Simulation summary

Formula & Space group & Functional & Remark & Electron effective mass [mₑ] \\
\hline
Al2Ga3N3O3 & No. 25 & r2SCAN & - & 0.29 \\
Pb6SSe5 & C2/m & TASK & doubtful & 0.19 \\
Cd4SSeTe2 & No. 160 & r2SCAN+rVV10 & - & 0.09 \\
Cl6Na2PbSr & No. 146 & PBEsol & - & 1.27 \\
CdHgZn2Se4 & P-42m & r2SCAN & - & 0.08 \\
B2CS & No. 122 & r2SCAN & - & 0.35 \\
Ge3Se4Sn & No. 8 & r2SCAN+rVV10 & doubtful & 0.45 \\
In4AlPAs4 & Imm2 & r2SCAN & - & 0.05 \\